Au3Pd2 in No. 12 by PBEsol => shortest distance between two atoms 2.794 Å
fergusonite YNbO4 in C2/c by PBEsol => shortest distance between two atoms 1.854 Å